[r²SCAN+rVV10] Tl₂Cd₃Se₄ (space group P3̄m1): ρ = 6.79 g cm⁻³, formation energy with respect to competing phases = 57 meV/atom, E_coh = 2.74 eV per atom
[r2SCAN] HfRhSn (space group F4̄3m): formation energy = -0.75 eV per atom
[DD-r²SCANH with spin-orbit coupling] BaBeI4 (space group P4/nbm): energy by which the lowest direct gap exceeds the band gap with the DD-r2SCANH functional = 0.00 eV
[r²SCAN+rVV10] Sr₂CdWO₆ (space group R3̄): atomic volume = 13.5 Å³/atom
[r2SCAN] Pt5Si2 (space group I4/mmm): formation energy = -0.65 eV per atom
[r²SCAN0] aluminum orthoborate (space group Pbcn): calculated band gap = 9.46 eV
[HSE06] LiCrS₂ (space group P3̄m1): calculated minimum direct energy gap = 2.54 eV
[DD-r²SCANH with spin-orbit coupling] TlLuTa₂O₈ (space group C2): energy by which the lowest direct gap exceeds the band gap with the DD-r2SCANH functional = 0.00 eV
[PBE linear response] Fe4BeP (space group I422), transition: Curie: θCW (linear response) = 1422 K, spin-wave bandwidth (linear response) = 582 meV
[r2SCAN] La₄AsP₃ (space group R3̄m): net magnetization = 0.00 Bohr magnetons per atom
[PBE] Mn₂OsPt (space group I4/mmm): atomic volume = 13.6 Å³/atom
[HSE06] Li₃TaS₄ (space group I4̄2m): calculated band gap = 3.82 eV
[r²SCAN+U] YCrO4 (space group I41/amd): volumetric swelling on lithium uptake = 3.1 %, average open-circuit voltage (OCV) for Li insertion = 2.49 V, average Li binding energy at interstitial sites = 2.49 eV per atom, incorporated Li content x (atoms/f.u.) = 0.5, decomposition energy after filling with lithium (negative if stable) = 70 meV/atom
[r2SCAN] FeCo₃CuAl₃ (space group R3̄m): formation energy = -0.36 eV per atom
[r²SCAN+rVV10] K₂SrMgBi₂ (space group Pmc2₁): net magnetization = 0.00 Bohr magnetons per atom
[r2SCAN] Na2ZnSiSe4 (space group C2): ρ = 3.85 g cm⁻³, formation energy with respect to competing phases = 36 meV/atom, E_coh = 3.24 eV per atom
[r2SCAN] CsRbAu2 (space group C2/c): net magnetization = 0.00 Bohr magnetons per atom
[PBE] Ba₄AuPbBi (space group I2₁2₁2₁): calculated band gap = 0.00 eV
[HSE06] Sr2MgP2 (space group Ibam): atomic volume = 26.5 Å³/atom
[r2SCAN] Li₂P₂S₆ (space group C2/m): ρ = 2.10 g cm⁻³, formation energy with respect to competing phases = 16 meV/atom, E_coh = 3.44 eV per atom
[r2SCAN] Ag₂GeTe₃ (space group Cc): ρ = 5.94 g cm⁻³, formation energy with respect to competing phases = -24 meV/atom, E_coh = 2.83 eV per atom
[r2SCAN] BaCd₂As₂ (space group I4/mmm): atomic volume = 26.6 Å³/atom
[r²SCAN+rVV10] LiAg₂VO₄ (space group I4̄): formation energy = -1.70 eV per atom
[r²SCAN+rVV10] NaZnBi (space group P4/nmm): formation energy = -0.26 eV per atom
[r2SCAN] In2Ti3TeO12 (space group Cmm2): ρ = 5.60 g cm⁻³, formation energy with respect to competing phases = 53 meV/atom, E_coh = 5.47 eV per atom
[r²SCAN+D3] TaS2 (space group R-3m): highest magnetic moment on any atom = 0.30 μ_B, net magnetization = 0.14 T, magnitude of the spin polarization at the Fermi level = 49 %, energy advantage of parallel spin alignment over the best alternative arrangement = 2 meV per magnetic atom
[r2SCAN] CaBeVN3 (space group Cc): formation energy = -1.16 eV per atom
[r²SCAN+rVV10] CsNbMo₂S₆ (space group P6̄): net magnetization = 0.00 Bohr magnetons per atom
[r2SCAN] Li2CuAs (space group P63/mmc): atomic volume = 15.5 Å³/atom
[r²SCAN+rVV10] CsLa2CuSe6 (space group C2/m): formation energy = -1.50 eV per atom
[r2SCAN] Pd₃PbSbS₂ (space group R3̄m): atomic volume = 21.0 Å³/atom
[AFQMC on cohesion (against r²SCAN+rVV10)] KNa₂PS₄ (space group I4̄2m): ΔE_coh (AFQMC − DFT) = -0.03 eV per atom